DFT results

| compound | symmetry | case | functional | remark | band gap at the r2SCAN peak stress (highest occupied to lowest unoccupied level, zero if the solute adds carriers) [eV] |
|---|---|---|---|---|---|
| Si | Fd-3m | ordered alloy with O on 1 of 16 Si sites, neutral Si15O cell of symmetry Imm2, in tension along [111], other stresses relaxed | r²SCAN | the cell distorts with no load, and only one orientation of that was followed; on a coarse k-mesh that may miss the band edges | 0.00 |